Calculated properties

According to r²SCAN+rVV10, orthorhombic lithium scandium oxide (LiScO2) (Pnma) has a net magnetization of 0.00 μB/atom.

According to rev-vdW-DF2, hexagonal InC3Te (P-6m2) has a ρ of 4.56 g/cm³ and a signed distance to the hull of all other phases (positive above) of 14 meV/atom.

At the r²SCAN+rVV10 level, hexagonal titanium osmium phosphide (TiOsP) (P-62m) shows a modulus of rigidity of 107 GPa and a Young's modulus (Y) of 282 GPa.

At the r²SCAN+rVV10 level, the (01-13) surface of trigonal indium aluminum antimonide (InAl2Sb3) (P3m1) (remark: may be polar) shows a surface energy γ of 0.74 J/m^2.

At the r2SCAN level, orthorhombic sodium cadmium tin oxide (Na2Cd3SnO6) (Fddd) (temperature: 300) shows a c-axis lattice thermal conductivity at 300 K from the Boltzmann transport equation with r2SCAN of 2.20 W/(m K).

According to HSE06, rhombohedral ScGeTe3 (R-3) has a calculated minimum vertical gap between the valence and conduction bands of 1.57 eV.

At the the Boltzmann equation for a metal (on r²SCAN's electron-phonon coupling, with PBEsol's spin-orbit correction) level, Ta3WN4 (P-6m2) (spin-orbit: if heavy) shows a resistivity due to phonon scattering at 300 K, calculated with the r2SCAN functional and any correction for spin-orbit interaction of 19.91 uOhm cm, a r2SCAN electron-phonon resistivity at 300 K in the lowest-resistivity direction, including any SOC correction of 19.44 uOhm cm, a ρ_max/ρ_min over directions (r2SCAN, SOC-corrected where applicable) of 1.08, an electron mean free path λ at 300 K (r2SCAN, with any SOC correction) of 8.5 nm, a r2SCAN Drude scattering time τ of electrons at 300 K, including any SOC correction of 14.0 fs and a ρ(300 K) for 8 nm × 8 nm wire (r2SCAN, SOC-corrected where applicable) of 34.9 uOhm cm.

At the r2SCAN level, the (114) surface of tetragonal intermetallic TaPdPt2 (I4/mmm) shows a workfunction of 4.63 eV.

According to r2SCAN, tetragonal zirconium ruthenium rhodium boride (Zr2RuRh5B) (I4mm) has a V/N of 14.3 A^3/atom.

In the lab, HfO2 (phase not stated) shows a band gap of 6.0 eV (gate oxide). At the PBE0 level, monoclinic hafnium oxide (HfO2) (C2/m) shows a calculated Eg of 6.65 eV.

At the r²SCAN+rVV10 level, the (100) surface of monoclinic platinum tin sulfide (PtSnS4) (P2/m) shows a surface energy γ of 0.17 J/m^2.

According to HSE06 with spin-orbit coupling where it matters, over all directions, trigonal ordered Rb0.5Na0.5NbSe2 (P-3m1) has a me* of 0.87 m₀.

In the lab, SiO2 (amorphous, fused silica) shows a bulk modulus of 38 GPa. At the r2SCAN level, tetragonal SiO2 (I-42d) shows a bulk elastic modulus of 26 GPa.

Experimentally, V2O5 (Pmmn) has a formation enthalpy of -1559 kJ/mol (298 K). According to r²SCAN+D4, monoclinic vanadium oxide (V2O5) (Cc) has an E_form of -2.49 eV atom⁻¹.

According to r²SCAN+rVV10, rhombohedral (NF3)(CF4) (R3m) has a V/N of 13.9 A^3/atom.

At the r2SCAN level, orthorhombic intermetallic Eu3Ag2In9 (Immm) shows a r²SCAN fraction of the positive part of CTE(300 K) compensated by modes with γi < 0 of 0.00 %, a mean linear thermal expansion coefficient at 300 K within the full quasi-harmonic approximation (r2SCAN) of 25.0 ppm/°C and a product of the modulus of elasticity E and the squared mean coefficient of linear thermal expansion at 300 K from r²SCAN of 33.3 J/(m³ K²).

At the r²SCAN with the gap of HSE06, with independent particles level, triclinic Ba4La4AlTi7O21N3 (P1) shows a k_film(193 nm) of 1.13 and a real part of the film's complex refractive index at 193 nm of 2.20.

According to an NMR calculation (GIPAW in r²SCAN-L, calibrated on measured shifts), tetragonal barium palladium fluoride (BaPdF4) (I4/mcm) (element: F) has a mean ¹⁹F NMR shift of -351 ppm.

According to Boltzmann equation in r²SCAN, with Co's mass set to 27, rhombohedral CoBO3 (R-3c) (temperature: 300, mass of: Co, mass: 27.0) has a κl,avg (300 K, BTE, r2SCAN, mass of one element modified) of 79.70 W/(m K), a maximum directional κL at 300 K from the r2SCAN phonon Boltzmann transport equation with one element's mass modified of 80.28 W/(m K), a lattice thermal conductivity along the least conductive direction at 300 K (BTE, r2SCAN, one element's atomic mass modified) of 78.54 W/(m K), a ratio of κph along the most conductive direction to that along the least conductive at 300 K with one element assigned a different mass (Boltzmann transport, r²SCAN meta-GGA) of 1.02, an isotopically pure average lattice thermal conductivity at 300 K (r2SCAN, BTE, one element's mass changed) of 81.44 W/(m K) and an average phonon linewidth-to-frequency ratio at 300 K from the r2SCAN Boltzmann transport equation with the mass of one element modified of 0.32 %.

According to r2SCAN, tetragonal intermetallic FeCoBe2 (I4/mmm) has a V/N of 9.5 A^3/atom.

At the r2SCAN level, SiAs2O7 (P63/m) shows a me* of 0.56 m₀.

At the r²SCAN+rVV10 level, tetragonal sodium calcium copper antimonide (NaCaCu2Sb2) (P4mm) shows a ρ of 5.46 g/cm³, a cohesive energy of 3.37 eV atom⁻¹ and a DOS at the Fermi level of 0.269 per eV per atom.

According to r²SCAN+U, hexagonal copper titanium tantalum oxide (Cu3TiTa3O11) (P6322) has a bulk elastic modulus of 204 GPa.

According to r²SCAN+rVV10, rhombohedral zinc beryllium telluride (ZnBe4Te5) (R3m) (temperature: 300) has a c-axis lattice thermal conductivity at 300 K from the Boltzmann transport equation with r2SCAN of 15.87 W/(m K).